1. orthorhombic ZnCu$_{2}$SiS$_{4}$: DFT (r2SCAN) lowest Γ-point phonon frequency excluding acoustic modes (imaginary reported as negative) 65.60 cm⁻¹